r2SCAN+rVV10 gives the reaction SiH(NMe2)3 → SiH(NMe2)2* + NMe2* (dissociative adsorption) on bare α-Al2O3(0001) (1.37 nm² supercell) (remark: charges from the smooth valence density) a Bader charge summed over the atoms from the gas phase, transition state of -0.02 e.